Calculations on CrRuRh2 (I4/mmm) with r²SCAN yield a permittivity at 633 nm (ε1) of -21 and a permittivity at 633 nm (ε2) of 44.

With r²SCAN, we obtain for MgRu3B4 (Cmcm) a permittivity at 633 nm (ε1) of 14 and a permittivity at 633 nm (ε2) of 17.

With r²SCAN+rVV10, we obtain for La3Pd3Te4 (I-43d) a permittivity at 633 nm (ε1) of 21 and a permittivity at 633 nm (ε2) of 13.

With r²SCAN, we obtain for LaRuAl11 (C2/m) a permittivity at 633 nm (ε1) of -17 and a permittivity at 633 nm (ε2) of 31.

With r²SCAN, we obtain for Hf2TiN2 (Pnma) a permittivity at 633 nm (ε1) of -3.2 and a permittivity at 633 nm (ε2) of 18.

With r²SCAN, we obtain for SrIr2InSn (P4/nmm) a permittivity at 633 nm (ε1) of -4.6 and a permittivity at 633 nm (ε2) of 19.

With r²SCAN, we obtain for PrCoGe3 (I4mm) a permittivity at 633 nm (ε1) of 3.1 and a permittivity at 633 nm (ε2) of 29.

With r²SCAN, we obtain for La4Si3 (I-43d) a permittivity at 633 nm (ε1) of 6.2 and a permittivity at 633 nm (ε2) of 15.

Calculations on Y5RhAu2 (Pbam) with r²SCAN yield a permittivity at 633 nm (ε1) of -3.4 and a permittivity at 633 nm (ε2) of 15.

With r²SCAN, we obtain for Ba2CuAu6Ge (R-3m) a permittivity at 633 nm (ε1) of -3.0 and a permittivity at 633 nm (ε2) of 12.

With r²SCAN, we obtain for LaY2Al (Immm) a permittivity at 633 nm (ε1) of -2.5 and a permittivity at 633 nm (ε2) of 22.

With r²SCAN+rVV10, we obtain for Pd2RhTe6 (P-31m) a permittivity at 633 nm (ε1) of -9.1 and a permittivity at 633 nm (ε2) of 24.